Computed values

According to r2SCAN ΔSCF on r2SCAN+rVV10 geometries, a surface In atom (bonded to 4 O and F, and to Cl of the adsorbate; 1.2 Å below the adsorbate-free surface's top heavy atom) beside reacted SiMe3Cl (split into C3H9FSi (with F from the slab, with no bond to the surface) and Cl (on In)) on fluorinated (111) surface of cubic bixbyite In₂O₃ with 3.4 bridging F atoms per nm² (coverage 0.56 per nm²) (remark: its lab check passed, but had no case like this; its calibration, in a metal, may not carry over; other products may be lower) has an In 3d5/2 binding energy (referenced to the vacuum level of the adsorbate-free surface, calibrated to one measured line) of 450.35 eV.